non-crystalline HfO2 with 6.7 surface OH groups per square nanometer, reaction C3H9Si* + H2O → C3H10OSi + H* at a full inhibitor layer of hexamethyldisilazane (bound by SiMe3(NHSiMe3) + H* → SiC3H9* + SiC3H11N; 2.5 per nm²), 1.19 nm² supercell by optB88-vdW//r2SCAN+rVV10 (remark: r2SCAN+rVV10 missed its lab check on layers' densities and losses; one patch of a glass that a learned potential made) => surface reaction barrier starting from the adsorbed state 2.12 eV, apparent barrier (transition state vs. separated reactants) 1.17 eV, ΔE_rxn (separated reactants → adsorbed products) -0.35 eV, reaction energy from the separated reactants to the separated products 0.55 eV, by-product desorption energy 0.90 eV
amorphous InGaZnO4, Ga atom (bonded to 5 O; to 4 O without the defect; 2.49 Å from the defect) at interstitial H (charge -1; as a hydroxyl; nearest metals Ga at 2.2 Å, Ga at 2.5 Å, Ga at 2.7 Å, Zn at 2.8 Å and In at 3.0 Å) by HSE06 on r2SCAN geometries (remark: such values missed their lab check; a learned potential made the glass; metals trap two of the electrons, and in HSE06 such forms are almost never as stable as charge +1; includes a lasting rearrangement of the glass; the sign means little, as η is near 1) => ⁷¹Ga quadrupolar coupling constant C_Q 19.2 MHz
4H-SiC (space group P63mc), O on C's site next to interstitial H, in its lowest form at each charge by HSE (remark: the pair may not be bound; not checked against measurements) => thermodynamic transition level ε(+3/+1) relative to the valence band maximum at a hydrostatic volumetric strain of -1.5% 0.412 eV, thermodynamic transition level ε(+3/+1) relative to the valence band maximum at a hydrostatic volumetric strain of +1.5% 0.367 eV, thermodynamic transition level ε(+3/+1) relative to the valence band maximum under -2% biaxial strain in the (001) plane 0.388 eV, (+3/+1) charge transition level above the VBM at -1% strain under uniaxial stress along [100], most favorable defect orientation 0.317 eV, (+3/+1) charge transition level above the VBM at +1% strain under uniaxial stress along [100], most favorable defect orientation 0.302 eV
non-crystalline Al2O3 with 7.2 surface OH groups per square nanometer, reaction [CHO2]* + MoO2Cl2 → Cl* + [CHO2]MoO2Cl* at a full inhibitor layer of HCOOH (bound by HCOOH + OH* → CHO2* + H2O; 4.5 per nm²), 1.11 nm² supercell by HSE06-D3(BJ)//r2SCAN+rVV10 (remark: not checked against measurements; one patch of a glass that a learned potential made; other bonds change too; the slab has a lower form) => ΔE_rxn (separated reactants → adsorbed products) -0.68 eV
the gas-phase reaction AlH3 + H2O → AlH2(OH) + H2 by ωB97M-V//PBE0-D3(BJ) (remark: not checked against measurements; the reactants first form a complex; the barrier from the reactants' complex may be much higher) => one-step barrier height in enthalpy at 298 K with respect to the free reactants -22.5 kJ mol⁻¹, ΔG‡ (298 K, 1 bar), one step, relative to separated reactants 16 kJ mol⁻¹, ΔG‡ (500 K, 1 bar), one step, relative to separated reactants 43 kJ mol⁻¹, ΔG‡ (700 K, 1 bar), one step, relative to separated reactants 69 kJ mol⁻¹
the gas-phase dissociative electron attachment e⁻ + TaEt → Ta⁻ + C2H5 by r2SCAN-D4//ωB97X-D3(BJ) (remark: not checked against measurements; an atom's spin-orbit lowering may be too small) => 0 K thermochemical limit for the reaction 2.09 eV
F on O's site in amorphous In-Ga oxide (In:Ga = 2:1), at an O site originally bonded to In at 2.12 Å, In at 2.15 Å, In at 2.24 Å, In at 2.26 Å by r²SCAN (remark: a learned potential made the glass; not checked against measurements; one site in one model) => reaction energy for filling the oxygen vacancy with ½F2 (charge state 0 → +1, Fermi level at the CBM, negative if favorable) -4.99 eV, reaction energy for filling the oxygen vacancy with ½F2 (charge state +2 → +1, Fermi level at the CBM, negative if favorable) -4.60 eV
reaction 2 MoOF4(g) + 3/2 N2H4(g) → Mo(s) + MoO2F2(g) + 3/2 N2(g) + 6 HF(g) by RPBE//rev-vdW-DF2 (remark: this method missed its lab check, putting depositions too far uphill) => electronic contribution to the reaction energy 1.20 eV, reaction free energy ΔG(T = 200 °C, p_i = 1 bar for each gas) -2.47 eV, reaction free energy ΔG(T = 300 °C, p_i = 1 bar for each gas) -3.15 eV, reaction free energy ΔG(T = 400 °C, p_i = 1 bar for each gas) -3.85 eV
one Mo atom on free-standing monolayer 1H-MoS2 with a vacancy of one Mo and all its six S neighbours by RPBE on r2SCAN+rVV10 geometries (remark: the same calculation in r2SCAN+rVV10 missed its lab check; the empty opening is metastable) => E_bind at the most favourable binding site, free-atom reference, positive when bound 6.59 eV, relative energy of the permeation transition state (reference: isolated atom) -5.81 eV, energy of the most strongly bound site measured from the adatom state on the pristine sheet -5.77 eV, energy relative to an adatom on the pristine sheet at the transition state for passing through -4.99 eV
aqueous cleavage of the Hf-N bond of Hf(NH2)3-NHHf(NH2)3 (a cluster model of a nitrogen-rich nitride of Hf) by F⁻, pathway with the entering group first bound to the metal, at 1 M etchant with 3 more explicit waters by r2SCAN-D4/SMD//B3LYP-D4 (remark: this method missed its lab check; the change with temperature is unreliable; the metal has fewer neighbors than in many solids, so may react far more easily than its film; the metal may hold too few waters; ωB97M-V's barriers on metals are below measured ones; forms with a further bridge, which can be much lower, were left out) => common logarithm of the transition-state theory (TST) rate per bond per second in 1 molar etchant at 80 °C 7.9
Si(100)-(2×1), with one F on each dimer atom, Cl atom (bonded to Si of the surface) of reacted BCl3 (split into BCl2F (with F from the slab, with no bond to the surface) and Cl (on Si)), coverage 0.85 per nm² by PBEsol ΔSCF on r2SCAN+rVV10 geometries (remark: its lab check passed, but had no case like this; other products may be lower) => Cl 2p3/2 core-level binding energy (CLBE, from the surface's pre-adsorption vacuum level, aligned to one measured peak) 205.10 eV
amorphous TiO2 with 4.1 OH per nm², reaction MoCl5 → MoCl4* + Cl* at a full inhibitor layer of trimethoxy(propyl)silane (bound by Si(nPr)(OMe)3 + H* → SiC5H13O2* + CH4O; 2.0 per nm²), 1.46 nm² cell, gas at 10 Pa by transition-state theory on rev-vdW-DF2//r2SCAN+rVV10 (remark: not checked against measurements; from a constrained structure, not a true saddle; one patch of a glass that a learned potential made; the product can fall back, so it assumes a further step that takes 1 s; the true top may be higher; with estimated vibrations) => log10 of the net rate per site in s⁻¹ at 250 °C, ignoring competing reactions -3.2, log10 of the net rate per site in s⁻¹ at 400 °C, ignoring competing reactions -5.6, log10 of the net rate per site in s⁻¹ at 550 °C, ignoring competing reactions -7.2
(010) β-Ga2O3 hydroxylated to 5.8 bridging and 5.8 terminal OH/nm², surface O atom (bonded to 2 Ga, and to Ga of the adsorbate; 1.7 Å below the adsorbate-free surface's top heavy atom; one of 2 alike) beside the adsorbed product of the step (O)2GaEt* + H2O → (O)2Ga(OH)* + C2H6 (earlier: GaEt3 binds at O-H and loses Et as C2H6, then the grafted group loses Et as C2H6 to another O-H), at a coverage of 0.73/nm² by r2SCAN ΔSCF on r2SCAN+rVV10 geometries (remark: its lab check passed, but had no case like this; the product may have lower forms) => O 1s core-level binding energy (CLBE, from the surface's pre-adsorption vacuum level, aligned to one measured peak) 535.70 eV, XPS chemical shift of O 1s from the substrate component -0.04 eV, O 1s core-level shift excluding final-state screening, relative to the same line of the substrate -0.11 eV, final-state relaxation term in BE(O 1s) − BE(substrate O 1s) 0.07 eV
HfO2:Lu (Pca2₁, 12.5% cation-site substitution, 3.12% of O sites vacant for charge balance), σ = 0, Hf28Lu4O62 SQS (one configuration), homogeneous P reversal through Pbcm, O anions traversing the metal planes by r²SCAN (remark: not checked against measurements) => energy barrier to polarisation reversal, ΔE_b 210.1 meV per formula unit, ΔE between final and initial polarization states, E_final − E_initial, with dopants kept on their original sites 15.6 meV per formula unit, half of the polarisation reversal 2P_s along the c-axis 70.4 μC cm⁻²
bare (0001) face of ruthenium, reaction HfCp(NMe2)3 → C11H22HfN3* + H* (by C-H scission; HfCp(NMe2)3 = (cyclopentadienyl)tris(dimethylamido)hafnium) at a full inhibitor layer of pyridine (bound by pyridine → pyridine*; 2.5 per nm²), less one molecule per cell,, 1.57 nm² supercell, gas pressure 10 Pa by transition-state theory on rev-vdW-DF2//r2SCAN+rVV10 (remark: not checked against measurements; with estimated vibrations) => Arrhenius activation energy of the reaction from the adsorbed state at 250 °C 0.63 eV, common logarithm of the forward reaction rate coefficient (per second, from the adsorbed state) at 250 °C 7.1, log10 of the back-reaction rate constant in s⁻¹ at 250 °C 5.5, base-10 logarithm of the reactive sticking coefficient, 250 °C -0.2
CH3NC(CH2)NCH3 adsorbed on the (111) facet of CoSi2 with Si as the terminating layer by r2SCAN+rVV10//rev-vdW-DF2 (remark: the same calculation in rev-vdW-DF2 missed its lab check) => formation energy relative to CH4(g), NH3(g) and H2(g) 4.01 eV
phosphorus–sulfur neutral-atom pair in isolation, unrestricted formalism, lowest electronic state obtained by scalar-relativistic r2SCAN => number of unpaired electrons (n_α − n_β) at r = 0.4 Å 3, number of unpaired electrons (n_α − n_β) at r = 0.45 Å 3, number of unpaired electrons (n_α − n_β) at r = 0.5 Å 3, number of unpaired electrons (n_α − n_β) at r = 0.6 Å 1, number of unpaired electrons (n_α − n_β) at r = 0.7 Å 1, number of unpaired electrons (n_α − n_β) at r = 0.8 Å 1
the aqueous cleavage of the Si-O bond of Si(OH)2F-OSiH3 (a cluster model of SiO2) by water (helped by F⁻), 3 further explicit waters, etchant at 1 mol/L, associative path by PBE0-D3(BJ)/SMD//B3LYP-D4 (remark: this method missed its lab check; the change with temperature is unreliable) => common logarithm of the transition-state theory (TST) rate per bond per second in 1 molar etchant at 80 °C 5.0
gaseous CuS⁻, singlet, anion of: copper monosulfide by ωB97X-D3(BJ) => Cu–S interatomic distance 2.051 Å
aqueous half-reaction [CuBr(H2O)4]⁺ + e⁻ ⇌ [CuBr(H2O)3] + H2O by ωB97M-V/C-PCM//B3LYP-D4 with no outer waters and a literature proton hydration energy (remark: the same calculation in ωB97M-V/SMD missed its lab check) => standard redox potential (vs. SHE) 1.00 V
Ti-substituted Hf0.5Zr0.5O2 with the tetragonal P42/nmc structure and an Ti cation fraction of 6.25%, in-plane lattice fixed to the polar phase's (001) plane at -2% biaxial strain, most stable orientation of this phase, one Hf15Zr15Ti2O64 special quasirandom structure by GGA-PBEsol (remark: not checked against measurements) => mean optical dielectric constant 5.50
short-circuited capacitor of tetragonal P4mm BaTiO3(001) with Ru-terminated RuAl(001) electrodes, 16 cation planes thick, ending in TiO2 below and BaO above, CsCl-type RuAl strained to fit the film, abrupt single-domain model by LDA on r2SCAN+rVV10 geometries (remark: not checked against measurements; the electrode is strained by up to 5.9%) => energy asymmetry between the polar states, E(P_up) − E(P_down) 0.14 J/m^2
gaseous Ru(CO)4(NMe3) by PBE0-D3(BJ) => shortest Ru-C distance, centre to ligand 1.870 Å, longest Ru-C bond length, centre to ligand 1.933 Å, R(Ru-N), central atom-ligand 2.247 Å, intrinsic atomic orbital charge on the central Ru 0.53 e, Bader charge of the central Ru atom 0.75 e
gaseous Cr(acac)2⁺, quartet, cation of: bis(acetylacetonato)chromium by ωB97X-D3(BJ) => Hirshfeld charge on Cr 0.77 e, Hirshfeld charge on each acetylacetonato ligand 0.12 e, Hirshfeld ρ_s(Cr) 2.81, Hirshfeld spin population on each acetylacetonato ligand 0.10
helium–krypton neutral-atom pair in isolation, ΔE = E_pair − ΣE_atom, lowest electronic state identified by scalar-relativistic r2SCAN (remark: this method missed its lab check on noble gases' repulsion below 80 eV) => E_int at R = 1.3 Å 10.23 eV, E_int at R = 1.4 Å 7.487 eV, E_int at R = 1.5 Å 5.438 eV, E_int at R = 1.6 Å 3.922 eV, E_int at R = 1.8 Å 2.003 eV, E_int at R = 2 Å 1.002 eV
methylated amorphous SiO2 (a model of SiOCH), with 2.8 Si-CH3 and 1.4 OH per nm², reaction [C2H3O2]* + Ru(tmm)(CO)3 → [C2H3O2]Ru(tmm)(CO)2* + CO (Ru(tmm)(CO)3 = tricarbonyl(trimethylenemethane)ruthenium) at a full inhibitor layer of acetic acid (bound by AcOH + OH* → C2H3O2* + H2O; 0.7 per nm²), 1.45 nm² cell by optB88-vdW//r2SCAN+rVV10 (remark: not checked against measurements; an unconfirmed saddle; one patch of a glass that a learned potential made; the slab may have a lower form) => apparent barrier (transition state vs. separated reactants) 1.31 eV, surface reaction barrier starting from the adsorbed state 1.98 eV
one added water molecule (whole or as two hydroxyls) in amorphous In-Ga oxide (In:Ga = 1:1), at a site beside a void where it rests at charge 0 as two hydroxyls, with O bonded to Ga at 1.86 Å, In at 2.14 Å, and O bonded to Ga at 2.01 Å, In at 2.41 Å, In at 2.60 Å, Fermi level at the conduction band minimum, against water vapour by r²SCAN (remark: a learned potential made the glass; not checked against measurements, and a related check on crystals missed; without dispersion; one site in one model) => defect formation energy, q = 0 -0.73 eV
ceria (CeO2), tungsten at an interstitial site (W_i), atoms exchanged with reservoirs of the pure elements by r2SCAN with HSE06 band edges (remark: a lower state may be missing; an unsure finite-size correction; not checked against measurements) => defect formation energy with E_F halfway between the VBM and CBM -0.70 eV, most stable charge state with the Fermi level at midgap 4 e
Pca21-phase ZrO2 doped with 12.5% Al and 6.25% Ti (cation-site basis) and containing 3.12% compensating O vacancies (O-site basis), unstressed, one Zr26Al4Ti2O62 special quasi-random structure, single-domain, long axis labelled 1, positive 3 along the polarization relative to the fluorite parent phase by r2SCAN+rVV10 (remark: not checked against measurements) => e33 piezoelectric coefficient -1.85 C/m2, e31 piezoelectric coefficient -1.45 C/m2, e32 piezoelectric coefficient -1.38 C/m2, e15 piezoelectric coefficient -0.25 C/m2, e24 piezoelectric coefficient 0.37 C/m2
reactant complex of the gas-phase abstraction Ni(acac)2 + Cl → Ni(CH3C(O)CHC(CH2)O)(acac) + HCl, quartet; acac: acetylacetonate by ωB97M-V//ωB97X-D3(BJ) (ωB97X-V for some structures) (remark: not checked against measurements; a ground state's spin is unsure) => enthalpy at 298 K with respect to the infinitely separated reactants -116.2 kJ mol⁻¹
Sn-doped polar orthorhombic ZrO2 (Pca2₁) with Sn on 25% of cation sites, σ = 0, Zr24Sn8O64 SQS (one configuration), homogeneous P reversal through Pbcm, O anions traversing the metal planes by GGA-PBEsol (remark: not checked against measurements) => energy barrier to polarisation reversal, ΔE_b 140.8 meV per formula unit, ΔE between final and initial polarization states, E_final − E_initial, with dopants kept on their original sites 1.7 meV per formula unit, half of the polarisation reversal 2P_s along the c-axis 77.6 μC cm⁻²
5-layer stack of WSe2 in AbA BaB CbC BcB CbC stacking, stacking sequence read from the bottom up, capital letters denote anions by HSE06 on r2SCAN+rVV10 geometries (remark: not checked against measurements) => CBM energy at 0.53 of the distance from Γ to K, referenced to the top-surface vacuum level -3.614 eV, layer 1 character of the conduction-band minimum (bottom layer = 1) 5 %, layer 2 character of the conduction-band minimum (bottom layer = 1) 15 %, layer 3 character of the conduction-band minimum (bottom layer = 1) 33 %, layer 4 character of the conduction-band minimum (bottom layer = 1) 34 %, layer 5 character of the conduction-band minimum (bottom layer = 1) 14 %